{"formula": "KC", "sg": "Immm", "xc": "MS1", "formation energy [eV atom⁻¹]": 0.2}